Computed values

We ran PET-OMat-S (machine-learned potential) on GaInNa₂Se₄ (I4̄) (under 0.5 GPa) (remark: without LO-TO splitting) and found that its top optical phonon is 237 cm⁻¹.
We ran HISS+SOC on Au₃Ru (Pm3̄m) (remark: without LO-TO splitting) and found that its top optical phonon is 170 cm⁻¹.
When KRb₂CsH₄ (P4/mmm) ((001) plane strained biaxially by -3%) is calculated with r2SCAN (remark: without LO-TO splitting), the top optical phonon is 720 cm⁻¹.
We ran PBEsol on Ag₄S₃O₃ (P1) (remark: without LO-TO splitting) and found that its top optical phonon is 519 cm⁻¹.
When ScSI (R3̄m) is calculated with PET-OMAD-S+D3(BJ) (machine-learned potential) (remark: without LO-TO splitting), the top optical phonon is 329 cm⁻¹.
When In2AlBN4 (Amm2) is calculated with HSE06 (remark: without LO-TO splitting), the top optical phonon is 800 cm⁻¹.
When cubic zirconium trialuminide is calculated with PBEsol (remark: without LO-TO splitting), the top optical phonon is 329 cm⁻¹.
We ran PET-OMat-S (machine-learned potential) on D022 Pt₃V (I4/mmm) (+0.75% uniaxial deformation along [110]) (remark: without LO-TO splitting) and found that its top optical phonon is 175 cm⁻¹.
We ran r2SCAN on GaIn₂Sb₃ (P3m1) (remark: without LO-TO splitting) and found that its top optical phonon is 207 cm⁻¹.
We ran HISS on Ga₂AgLiS₄ (I4̄2m) (+2.4% biaxial strain in (001), no Poisson relaxation) (remark: without LO-TO splitting) and found that its top optical phonon is 353 cm⁻¹.
When ordered Ga₀.₄Al₀.₆P (I4̄m2) (in the unit cell of Ga₂Al₃As₅) is calculated with r2SCAN (remark: without LO-TO splitting), the top optical phonon is 431 cm⁻¹.
We ran PET-MAD-S 1.6 (machine-learned potential) on ordered Ba₀.₅Sr₀.₂₅Ca₀.₂₅ (Pmmm) (remark: without LO-TO splitting) and found that its top optical phonon is 117 cm⁻¹.
When V₂W (Fd3̄m) is calculated with r2SCAN (remark: without LO-TO splitting), the top optical phonon is 466 cm⁻¹.
When CdKSb (P6₃/mmc) is calculated with r2SCAN (remark: without LO-TO splitting), the top optical phonon is 167 cm⁻¹.
We ran r2SCAN on AuRbICl (R3m) (remark: without LO-TO splitting) and found that its top optical phonon is 310 cm⁻¹.
We ran PET-MAD-S 1.6 (machine-learned potential) on KCsSe₆At₂ (R3) (remark: without LO-TO splitting) and found that its top optical phonon is 273 cm⁻¹.
When ordered Ga₀.₅Al₀.₅P (R3m) ((0001) plane strained biaxially by -0.75%) is calculated with PBEsol (remark: without LO-TO splitting), the top optical phonon is 446 cm⁻¹.
We ran HSE06 on chalcopyrite cadmium tin phosphide (remark: without LO-TO splitting) and found that its top optical phonon is 353 cm⁻¹.
When GaGeP (P3m1) (under +1.5% shear between [0001] and [112̄0]) is calculated with PET-OMat-S (machine-learned potential) (remark: without LO-TO splitting), the top optical phonon is 354 cm⁻¹.
We ran PBEsol on VAg₂PO₆ (C2/m) (under 2 GPa) (remark: without LO-TO splitting) and found that its top optical phonon is 1038 cm⁻¹.
We ran HSE06 on MnCoNiZn (F-43m) (remark: doubtful; without LO-TO splitting) and found that its top optical phonon is 245 cm⁻¹.
We ran rVV10 on Ge₂TeSe₄S₂ (C2) (uniaxial [010] strain of -3%, laterally clamped) (remark: without LO-TO splitting) and found that its top optical phonon is 296 cm⁻¹.
When IrLaH₆ (R3̄m) is calculated with vdW-DF-cx (remark: without LO-TO splitting), the top optical phonon is 2092 cm⁻¹.
We ran r2SCAN on Pb3SnO6 (R-3) (-1% uniaxial strain along [11-20]) (remark: without LO-TO splitting) and found that its top optical phonon is 672 cm⁻¹.